the reaction Ti(N(CH3)2)2Cl2* → Ti(N(CH3)2)Cl2* + N(CH3)2* on Si-terminated C54-TiSi2(111) precovered with 17.6 Si per nm², 1.36 nm² cell
functional: harmonic transition-state theory on r2SCAN+rVV10//rev-vdW-DF2
remark: the same calculation in rev-vdW-DF2 missed its lab check on clean surfaces' barriers; the layer has a lower arrangement that the search missed; the saddle has no imaginary mode on a rigid slab; counts from the reactant's rearranged layer; the search may have missed a lower arrangement of the layer; DFT didn't follow the whole path
log10 γ at 300 °C, γ = reaction probability per gas-surface collision: -1.2

reaction RhCp(CO)2* → Rh(CO)2* + (Cp)* on Rh(111) precovered with 1.3 (Cp) per nm², lateral cell area: 1.57 nm²
functional: harmonic transition-state theory on optB88-vdW//rev-vdW-DF2
remark: the same calculation in rev-vdW-DF2 missed its lab check on clean surfaces' barriers; DFT didn't follow the whole path; may be too fast, as any rise to the separated fragments isn't counted
common logarithm of the reaction probability per surface collision from the gas phase at 300 °C, layer blocking not included: 0.0

the reaction CH3CH2OH* → CH3CH2O* + H* on Ru(0001) precovered with 1.9 (EtCp) per nm², 1.59 nm² cell
functional: harmonic transition-state theory on rev-vdW-DF2
remark: this method missed its lab check on clean surfaces' barriers; any barrier to entering the layer is left out
common logarithm of the reaction probability per surface collision from the gas phase at 300 °C, layer blocking not included: -1.8

reaction Al(C2H5)3* → Al(C2H5)2* + C2H5* on Al-terminated θ-CuAl2(001) precovered with 1.1 dmap per nm², 1.83 nm² cell, dmap: 1-dimethylamino-2-propoxide
functional: harmonic transition-state theory on rev-vdW-DF2
remark: this method missed its lab check on clean surfaces' barriers; the saddle has no imaginary mode on a rigid slab; the saddle is mainly another motion than the bond's breaking; may be too fast, as any rise to the separated fragments isn't counted
common logarithm of the reaction probability per surface collision from the gas phase at 300 °C, layer blocking not included: 0.0

loss of one H atom from adsorbed CH<sub>3</sub>CH<sub>2</sub>OH to the Ir(111) surface, leaving CH<sub>3</sub>CHOH* and H*, at a fluorine precoverage of 11.6 atoms per nm², lateral cell area: 1.03 nm²
functional: harmonic transition-state theory on rev-vdW-DF2
remark: this method missed its lab check on clean surfaces' barriers; any barrier to entering the layer is left out
common logarithm of the reaction probability per surface collision from the gas phase at 300 °C, layer blocking not included: 0.0

H<sub>2</sub>O* dissociation into OH* and H* on Al-terminated RuAl(100) with 20.5 preadsorbed O atoms per nm², lateral cell area: 1.07 nm²
functional: harmonic transition-state theory on RPBE//rev-vdW-DF2
remark: the layer has a lower arrangement that the search missed; the barrier may be too high, as the path starts above the reactants' lowest state; the surface itself rearranges; the layer rearranges into a higher form than its reference, and a lower one may exist; may include a further rebuilding of the surface
common logarithm of the reaction probability per surface collision from the gas phase at 300 °C, layer blocking not included: -16.0

splitting of surface-bound SiH<sub>3</sub>N(CH<sub>3</sub>)<sub>2</sub> into adsorbed SiH<sub>2</sub>N(CH<sub>3</sub>)<sub>2</sub> and one hydrogen adatom on the silicon-terminated (112) face of tetragonal MoSi<sub>2</sub> precovered with 12.1 oxygen atoms per square nanometer, lateral cell area: 1.24 nm²
functional: harmonic transition-state theory on optB88-vdW//rev-vdW-DF2
remark: the same calculation in rev-vdW-DF2 missed its lab check on clean surfaces' barriers; the layer has a lower arrangement that the search missed; the surface itself rearranges; may include a further rebuilding of the surface; any barrier to entering the layer is left out; may be too fast, as any rise to the separated fragments isn't counted
common logarithm of the reaction probability per surface collision from the gas phase at 300 °C, layer blocking not included: -3.9

loss of one Cl atom from adsorbed MoOCl<sub>4</sub> to the Mo(110) surface, leaving MoOCl<sub>3</sub>* and Cl*, at a silicon precoverage of 10.7 atoms per nm², lateral cell area: 1.12 nm²
functional: harmonic transition-state theory on rev-vdW-DF2
remark: this method missed its lab check on clean surfaces' barriers; may be too fast, as any rise to the separated fragments isn't counted
log10 γ at 300 °C, γ = reaction probability per gas-surface collision: 0.0

surface step Si<sub>3</sub>H<sub>8</sub>(ads) → SiH<sub>3</sub>SiH<sub>2</sub>(ads) + SiH<sub>3</sub>(ads) on CsCl-structured RuSi(110) with mixed Ru/Si termination
functional: harmonic transition-state theory on r2SCAN+rVV10//rev-vdW-DF2
remark: the same calculation in rev-vdW-DF2 missed its lab check on barriers; the barrier may be too low, as DFT didn't follow the whole path; it probably has a faster way to split
log10 γ at 300 °C, γ = reaction probability per gas-surface collision: 0.0

the reaction Ir(CH2CHCH2)3* → Ir(CH2CHCH2)2(CH2CHCH)* + H* on Al/Ir-terminated IrAl(110) precovered with 2.8 CH2CHCH2 per nm², 1.79 nm² cell
functional: harmonic transition-state theory on RPBE//rev-vdW-DF2
remark: may be too fast, as any rise to the separated fragments isn't counted
common logarithm of the reaction probability per surface collision from the gas phase at 300 °C, layer blocking not included: -19.6

bond-breaking step that turns adsorbed AlF<sub>2</sub>I into adsorbed AlFI plus fluorine adatom on Al/Rh-terminated RhAl(110)
functional: harmonic transition-state theory on optB88-vdW//rev-vdW-DF2
remark: the same calculation in rev-vdW-DF2 missed its lab check on barriers
log10 γ at 300 °C, γ = reaction probability per gas-surface collision: 0.0

formation of OH* and H* from H<sub>2</sub>O* on the Al/Ni-terminated NiAl(110) slab with O preadsorbed at an areal density of 10.7 nm⁻², lateral cell area: 0.94 nm²
functional: harmonic transition-state theory on rev-vdW-DF2
remark: this method missed its lab check on clean surfaces' barriers; the barrier may be too high, as the path starts above the reactants' lowest state; the surface itself rearranges; any barrier to entering the layer is left out
common logarithm of the reaction probability per surface collision from the gas phase at 300 °C, layer blocking not included: -1.4